Simulation summary

Calculations on GaRh6Sc5(001) surface in #71 (thickness t = 6.7 Å) with DFT-PBEsol yield a work function Φ of 4.23 eV.